First-principles data

formula, space group, case, theory, remark, result
O4Rb2Te, No. 139, -, r2SCAN+D3(BJ), -, conduction-band effective mass 0.71 m_e
Al2Cs2P2S, No. 12, +2% (001) biaxial strain, HSE12s+SOC, -, calculated band-gap energy 2.54 eV
orthorhombic GaLaO3, -, applied [001]–[010] shear of +3%, DFT (r2SCAN), without LO-TO splitting, highest optical phonon frequency at Γ 708 cm-1
Y5ScWO12, P1, -, hybrid DFT (HSE06), -, formation energy from the elements -3.46 eV per atom
C54 Al2Ru, -, -, DFT (PBEsol), without LO-TO splitting, highest optical phonon frequency at Γ 470 cm-1
AgCuScZn, No. 216, -, hybrid DFT (HSE06), -, cell volume per atom 16.5 Å^3/atom
ordered CuIn0.5Ga0.5S2, No. 82, -, DFT (r2SCAN), -, lowest Γ-point phonon frequency excluding acoustic modes (imaginary reported as negative) 75.94 cm-1
NiRuSr, No. 74, -, SevenNet-0 (machine-learned potential), -, lowest Γ-point phonon frequency excluding acoustic modes (imaginary reported as negative) -50.68 cm-1